First-principles data

crystal, symmetry, system, method, remark, result
hexagonal La2Al2I, P6_3/mmc, "sulfur dopant on an iodine site (S_{I}), 12.5% S", rSCAN, -, density of states within about 0.4 eV of the Fermi energy 0.418 states/eV per atom
γ-titanium monoaluminide, -, "boron dopant on an aluminum site (B_{Al}), 25% B", GGA-PBE, -, density of states within about 0.4 eV of the Fermi energy 0.800 states/eV per atom
HfMoCN, P3, "W substituting for Mo (6-fold site), 1 in 9", r²SCAN, -, density of states within about 0.4 eV of the Fermi energy 0.284 states/eV per atom
cubic Sr11In3Al4, Fm-3m, -, WC, -, density of states within about 0.4 eV of the Fermi energy 0.727 states/eV per atom
trigonal InBP2, P3m1, "neutral boron-on-phosphorus antisite defect (B_{P}) (3-fold site), 36-atom cell", r²SCAN+rVV10, -, density of states within about 0.4 eV of the Fermi energy 0.129 states/eV per atom
monoclinic Ni8Ge5Si3, Pm, "copper dopant on a germanium site (Cu_{Ge}) (site 5 of 5), 1 in 10", r²SCAN, -, density of states within about 0.4 eV of the Fermi energy 0.299 states/eV per atom
Cr3PtSe8, -, sheet, r²SCAN, -, density of states within about 0.4 eV of the Fermi energy 0.500 states/eV per atom; spin polarization ratio near the Fermi energy 51.96 %; largest on-site spin moment 2.697 μ_B
trigonal Ga3AlN3As, P3m1, -, WC, -, density of states within about 0.4 eV of the Fermi energy 0.142 states/eV per atom
monoclinic AgCuAl2, P2/m, "germanium dopant on an aluminum site (Ge_{Al}) (next to 2 Ag, 6 Al and 4 Cu), under +2.4% of biaxial strain in the (001) plane (on the ordered crystal's own axes), 25% Ge", r²SCAN, -, density of states within about 0.4 eV of the Fermi energy 0.315 states/eV per atom
monoclinic In3B2AlSb6, P2, -, GGA-PBEsol, -, density of states within about 0.4 eV of the Fermi energy 0.102 states/eV per atom
In, Fm-3m, -, GGA-PBEsol, -, density of states within about 0.4 eV of the Fermi energy 0.510 states/eV per atom
orthorhombic WHf3Se8, Pmm2, "arsenic dopant on a selenium site (As_{Se}) (site 4 of 4), 1 in 16", rev-vdW-DF2, -, density of states within about 0.4 eV of the Fermi energy 0.431 states/eV per atom
hexagonal LiCaSn, P-6m2, -, GGA-PBEsol, -, density of states within about 0.4 eV of the Fermi energy 0.463 states/eV per atom
SnSi3C2Ge2, P3m1, "Ga substituting for Sn, 1 in 4", r²SCAN+SOC, -, density of states within about 0.4 eV of the Fermi energy 0.094 states/eV per atom
cubic rhodium ditelluride, Pa-3, "arsenic dopant on a tellurium site (As_{Te}), 1 in 16", r²SCAN, -, density of states within about 0.4 eV of the Fermi energy 0.588 states/eV per atom
trigonal Hf3Se4Te2, P-3m1, "arsenic dopant on a tellurium site (As_{Te}), 1 in 8", LDA, -, density of states within about 0.4 eV of the Fermi energy 0.223 states/eV per atom
NaCl-type cadmium(II) telluride, -, -, r²SCAN, -, density of states within about 0.4 eV of the Fermi energy 0.292 states/eV per atom
rhombohedral TaWMoN3, R3, "bismuth dopant on a molybdenum site (Bi_{Mo}), 1 in 4", GGA-PBE, -, density of states within about 0.4 eV of the Fermi energy 0.414 states/eV per atom
CrNbSe4, -, sheet, GGA-PBEsol, -, density of states within about 0.4 eV of the Fermi energy 0.436 states/eV per atom; spin polarization ratio near the Fermi energy 6.79 %; largest on-site spin moment 2.246 μ_B
Nb2CSn MAX phase, -, -, GGA-PBE, -, density of states within about 0.4 eV of the Fermi energy 0.484 states/eV per atom
monoclinic Mo2Pt4NiSi5, Pm, "germanium dopant on a silicon site (Ge_{Si}) (site 5 of 5), 1 in 10", AM05, -, density of states within about 0.4 eV of the Fermi energy 0.471 states/eV per atom
orthorhombic Nb3AlCN3, Pmm2, -, LDA (VWN), -, density of states within about 0.4 eV of the Fermi energy 0.336 states/eV per atom
YBa2Cu3O7, Pmmm, "N substituting for O (site 2 of 4), 14.3% N", rSCAN, -, density of states within about 0.4 eV of the Fermi energy 0.505 states/eV per atom
trigonal YSc5N6, P-3m1, "neutral interstitial lithium (Li_{i}), 36-atom cell", LAK, -, density of states within about 0.4 eV of the Fermi energy 0.072 states/eV per atom
cubic AgCdSb, F-43m, "silicon dopant on an antimony site (Si_{Sb}), 1 in 8", GGA-PBEsol, -, density of states within about 0.4 eV of the Fermi energy 0.342 states/eV per atom
rhombohedral Si5CGe4, R3m, "aluminum dopant on a silicon site (Al_{Si}) (site 2 of 5), 1 in 15", GGA-PBEsol, -, density of states within about 0.4 eV of the Fermi energy 0.133 states/eV per atom
trigonal V3CN2, P-3m1, "neutral vanadium vacancy defect (Va_{V}) (next to 6 N), 24-atom cell", LDA, -, density of states within about 0.4 eV of the Fermi energy 0.639 states/eV per atom
L11 PtCu, R-3m, "neutral platinum-on-copper antisite defect (Pt_{Cu}), 32-atom cell", r²SCAN, -, density of states within about 0.4 eV of the Fermi energy 0.530 states/eV per atom
La5Sb3, P63/mcm, "Zr substituting for La (8-fold site), 1 in 20", r²SCAN, -, density of states within about 0.4 eV of the Fermi energy 0.906 states/eV per atom
B2 CoFe, Pm-3m, -, r²SCAN, doubtful, density of states within about 0.4 eV of the Fermi energy 0.352 states/eV per atom; spin polarization ratio near the Fermi energy -22.80 %
cubic Sc4Co7Ge6, Im-3m, "neutral scandium vacancy defect (Vac_{Sc}), 34-atom cell", LDA, -, density of states within about 0.4 eV of the Fermi energy 0.711 states/eV per atom
HfMoS4, P-6m2, "neutral Mo vacancy, 24-atom cell", GGA-PBE, -, density of states within about 0.4 eV of the Fermi energy 0.355 states/eV per atom